harmonic transition-state theory on optB88-vdW//rev-vdW-DF2 gives *CH3CH2OH → *CH3CHOH + *H on PF3*-precovered Ru(0001), 2.9 PF3* nm⁻² (1.02 nm² cell) (remark: the same calculation in rev-vdW-DF2 missed its lab check on clean surfaces' barriers; any barrier to entering the layer is left out) a log10 of the reactive sticking coefficient at 300 °C, neglecting site blocking by the layer of -0.9.
harmonic transition-state theory on RPBE//rev-vdW-DF2 predicts that the reaction Al(C2H5)2(EtCp)* → Al(C2H5)(EtCp)* + C2H5* on Al-terminated Ni2Al3(10-11) has a log10 of the reactive sticking probability at 300 °C of -9.7.
harmonic transition-state theory on r2SCAN+rVV10//rev-vdW-DF2 predicts that BH3* dissociation into BH2* + H* on the Ir(111) surface at an acac coverage of 3.1 nm⁻² (1.61 nm² cell, acac: acetylacetonate) (remark: the same calculation in rev-vdW-DF2 missed its lab check on clean surfaces' barriers; the layer has a lower arrangement that the search missed; the search may have missed a lower arrangement of the layer; any barrier to entering the layer is left out; no saddle was found on the path; further bonds break past the saddle) has a log10 of the reactive sticking coefficient at 300 °C, neglecting site blocking by the layer of 0.0.
harmonic transition-state theory on optB88-vdW//rev-vdW-DF2 gives the reaction SiHCl3* → SiHCl2* + Cl* on Si-terminated Mo3Si(110) precovered with 3.7 PF3 per nm² (1.35 nm² cell) (remark: the same calculation in rev-vdW-DF2 missed its lab check on clean surfaces' barriers; a lower path, on which other bonds change too, may exist; any barrier to entering the layer is left out) a log10 of the reactive sticking coefficient at 300 °C, neglecting site blocking by the layer of -4.4.
harmonic transition-state theory on r2SCAN+rVV10//rev-vdW-DF2 predicts that the reaction MoCp(CO)2(NO)* → Mo(cyclo[CCHCHCHCH])(CO)2(NO)* + H* on Mo(110) precovered with 4.6 NH per nm² (1.75 nm² cell) (remark: the same calculation in rev-vdW-DF2 missed its lab check on clean surfaces' barriers; the barrier may be far too high, as the path may not begin at the reactant's lowest pose; may be too fast, as any rise to the separated fragments isn't counted) has a log10 of the reactive sticking coefficient at 300 °C, neglecting site blocking by the layer of 0.0.
harmonic transition-state theory on optB88-vdW//rev-vdW-DF2 gives the reaction Cu(dmap)2* → Cu(dmap)* + dmap* on Al-terminated θ-CuAl2(001) precovered with 2.7 C2H5 per nm² (1.83 nm² cell, dmap: 1-dimethylamino-2-propoxide) (remark: the same calculation in rev-vdW-DF2 missed its lab check on clean surfaces' barriers; the saddle has no imaginary mode on a rigid slab; the surface itself rearranges; may be too fast, as any rise to the separated fragments isn't counted) a log10 of the reactive sticking coefficient at 300 °C, neglecting site blocking by the layer of 0.0.
harmonic transition-state theory on r2SCAN+rVV10//rev-vdW-DF2 gives the reaction (CH3)2NNH2* → N(CH3)2* + NH2* on Rh(111) precovered with 3.0 CH2CHCH2 per nm² (1.01 nm² cell) (remark: the same calculation in rev-vdW-DF2 missed its lab check on clean surfaces' barriers; any barrier to entering the layer is left out; the slab's lower magnetic state isn't used; may be too fast, as any rise to the separated fragments isn't counted) a log10 of the reactive sticking coefficient at 300 °C, neglecting site blocking by the layer of 0.0.
harmonic transition-state theory on optB88-vdW//rev-vdW-DF2 predicts that dissociation of adsorbed SiCl4 into SiCl3* and Cl* on Si-terminated NiSi2(111) bearing 1.7 PF3 per nm² (1.15 nm² cell) (remark: the same calculation in rev-vdW-DF2 missed its lab check on clean surfaces' barriers; any barrier to entering the layer is left out; only an estimate, as no saddle converged; may be too fast, as any rise to the separated fragments isn't counted) has a log10 of the reactive sticking coefficient at 300 °C, neglecting site blocking by the layer of -2.3.
harmonic transition-state theory on RPBE//rev-vdW-DF2 gives the reaction NiCp(NO)* → Ni(Cp)* + NO* on Ni/Si-terminated NiSi(111) precovered with 2.6 Si per nm² (1.16 nm² cell) (remark: may be too fast, as any rise to the separated fragments isn't counted) a log10 of the reactive sticking probability at 300 °C of -3.1.
harmonic transition-state theory on r2SCAN+rVV10//rev-vdW-DF2 predicts that the reaction ScCp2Cl* → ScCp2* + Cl* on Al/Sc-terminated Al3Sc(111) precovered with 10.3 Sc per nm² (2.03 nm² cell) (remark: the same calculation in rev-vdW-DF2 missed its lab check on clean surfaces' barriers; may include the slab's own magnetism; the program warned about an electronic state; may be too fast, as any rise to the separated fragments isn't counted) has a log10 of the reactive sticking probability at 300 °C of 0.0.
harmonic transition-state theory on r2SCAN+rVV10//rev-vdW-DF2 predicts that the reaction SiH3Cl* → SiH2Cl* + H* on Si-terminated CoSi2(111) precovered with 9.9 Cl per nm² (1.12 nm² cell) (remark: the same calculation in rev-vdW-DF2 missed its lab check on clean surfaces' barriers; the layer has a lower arrangement that the search missed; the surface itself rearranges; the layer rearranges into a higher form than its reference, and a lower one may exist; may include a further rebuilding of the surface; DFT didn't follow the whole path) has a log10 of the reactive sticking coefficient at 300 °C, neglecting site blocking by the layer of -19.2.
harmonic transition-state theory on RPBE//rev-vdW-DF2 gives the surface reaction Al(C2H5)3(a) → Al(C2H5)2(a) + C2H5(a) on Al-terminated Al3Ti(110) with Cl preadsorbed at 10.0 atoms nm⁻² (1.4 nm² cell) (remark: the layer has a lower arrangement that the search missed; the surface itself rearranges; may include a further rebuilding of the surface; no saddle was found on the path; may be too fast, as any rise to the separated fragments isn't counted) a log10 of the reactive sticking coefficient at 300 °C, neglecting site blocking by the layer of -11.7.
harmonic transition-state theory on RPBE//rev-vdW-DF2 predicts that the reaction HCl* → Cl* + H* on Si-terminated MnP-type RhSi(011) (axes b < a < c) precovered with 8.8 Cl per nm² (1.58 nm² cell) (remark: the saddle has no imaginary mode on a rigid slab; any barrier to entering the layer is left out) has a log10 of the reactive sticking coefficient at 300 °C, neglecting site blocking by the layer of -13.9.
harmonic transition-state theory on RPBE//rev-vdW-DF2 gives the reaction AlH3(N(CH3)3)* → AlH3* + N(CH3)3* on Al/Ir-terminated IrAl(110) precovered with 15.6 Ir per nm² (1.02 nm² cell) (remark: no saddle, and the path may rise further; may be too fast, as any rise to the separated fragments isn't counted) a log10 of the reactive sticking probability at 300 °C of 0.0.
harmonic transition-state theory on r2SCAN+rVV10//rev-vdW-DF2 gives the reaction Ti(C6H6)2* → Ti(cyclo[CCHCHCHCHCH])(C6H6)* + H* on Si-terminated C54-TiSi2(111) precovered with 5.5 I per nm² (1.82 nm² cell) (remark: the same calculation in rev-vdW-DF2 missed its lab check on clean surfaces' barriers; the barrier may be too low, as DFT didn't follow the whole path; any barrier to entering the layer is left out; may be too fast, as any rise to the separated fragments isn't counted) a log10 of the reactive sticking coefficient at 300 °C, neglecting site blocking by the layer of -1.1.
harmonic transition-state theory on rev-vdW-DF2 gives the reaction CH3CHCH2* → CH2CHCH2* + H* on Si-terminated IrSi(011) (axes b < a < c) precovered with 15.3 Si per nm² (1.57 nm² cell) (remark: this method missed its lab check on clean surfaces' barriers; the barrier may be too high, as the path starts above the reactants' lowest state; the layer is metastable) a log10 of the reactive sticking probability at 300 °C of -2.4.
harmonic transition-state theory on RPBE//rev-vdW-DF2 predicts that the surface reaction RuH2(PF3)4(a) → RuH2(PF3)3(a) + PF3(a) on Al-terminated RuAl(100) with H preadsorbed at 13.6 atoms nm⁻² (1.61 nm² cell) (remark: any barrier to entering the layer is left out; only an estimate, as no saddle converged; may be too fast, as any rise to the separated fragments isn't counted) has a log10 of the reactive sticking coefficient at 300 °C, neglecting site blocking by the layer of -13.2.
harmonic transition-state theory on optB88-vdW//rev-vdW-DF2 predicts that H transfer to the surface (SiHCl3* → SiCl3* + H*) on the Si-terminated NbSi2(10-12) slab with a preadsorbed Cl layer of 9.1 atoms nm⁻² (1.53 nm² cell) (remark: the same calculation in rev-vdW-DF2 missed its lab check on clean surfaces' barriers; the layer has a lower arrangement that the search missed; the surface itself rearranges; counts from the reactant's rearranged layer; the top may be too high, as its layer is in a higher form than the reactant's; the search may have missed a lower arrangement of the layer; may include a further rebuilding of the surface; may be too fast, as any rise to the separated fragments isn't counted) has a log10 of the reactive sticking coefficient at 300 °C, neglecting site blocking by the layer of -15.9.
harmonic transition-state theory on r2SCAN+rVV10//rev-vdW-DF2 gives surface reaction SiH3N(CH3)2* → N(CH3)2* + SiH3* over Si-terminated tetragonal MoSi2(112) pre-covered by 19.4 Mo atoms per square nanometre (1.24 nm² cell) (remark: the same calculation in rev-vdW-DF2 missed its lab check on clean surfaces' barriers; the barrier may be too high, as the path starts above the reactants' lowest state; the surface itself rearranges; the layer rearranges into a higher form than its reference, and a lower one may exist; may be too fast, as any rise to the separated fragments isn't counted) a log10 of the reactive sticking probability at 300 °C of 0.0.
harmonic transition-state theory on rev-vdW-DF2 predicts that the reaction SiH2I2* → SiHI2* + H* on Si-terminated TaSi2(10-12) precovered with 3.9 N(CH3)2 per nm² (1.53 nm² cell) (remark: this method missed its lab check on clean surfaces' barriers; the layer rearranges into a higher form than its reference, and a lower one may exist; the barrier may be far too high, as the top wasn't joined to the reactant; any barrier to entering the layer is left out; no saddle, as the path falls straight to the products) has a log10 of the reactive sticking coefficient at 300 °C, neglecting site blocking by the layer of -6.4.